Simulation summary

pristine ($\bar{1}$11) facet of m-HfO$_{2}$, S atom (in SH; bonded to H, and to Hf of the surface) of reacted H2S (split into SH (on Hf) and H (on O)), θ = 0.76 nm⁻² by r2SCAN+rVV10 (remark: other products may be lower) → length of the S–H bond 1.34 angstrom, adsorbate–surface S–Hf bond length 2.57 angstrom, vertical distance above the highest heavy atom of the adsorbate-free surface 1.1 angstrom
bare Ru(0001), S atom (bonded to H and C, and to 2 Ru of the surface) of intact adsorbed BuSH, coverage 0.99 per nm² by r2SCAN+rVV10 (remark: at best metastable, as a reacted form is lower) → length of the S–H bond 1.36 angstrom, length of the S–C bond 1.85 angstrom, d$_{min}$(S_ads–Ru_surf) 2.30 angstrom, S-Ru bond length to surface (max) 2.33 angstrom, vertical distance above the highest heavy atom of the adsorbate-free surface 1.9 angstrom